| compound | symmetry | theory | remark | result |
|---|---|---|---|---|
| K3GdNb2O8 | P-3m1, trigonal | r2SCAN | - | Gd atomic magnetic moment μ(Gd) 6.85 μB |
| Sn2Se3 | Pnma | r2SCAN+rVV10 | elastically unstable | crystal density 5.64 g/cm^3 |
| Ag2Al2Te3Se | C2, monoclinic | r2SCAN+rVV10 | - | bulk modulus 52 GPa |
| YIn2AlSe6 | C2/c | r2SCAN+rVV10 | - | NN Al–Se separation 2.40 angstrom; NN In–Se separation 2.58 angstrom; NN Y–Se separation 2.83 angstrom |